Simulation summary

formation of 2 N* from surface-bound N2 on the (110) facet of Mo with NH already adsorbed at an areal density of 12.5 nm⁻², 1.12 nm² cell by rev-vdW-DF2 (remark: the layer rearranges into a higher form than its reference, and a lower one may exist) => breaking N–N bond length in the transition state 1.77 angstrom, absolute value of the transition-state imaginary frequency, frozen slab 583 cm-1, q_ads(TS), net Bader charge -1.87 e, zero-point energy contribution to the forward activation barrier -0.06 eV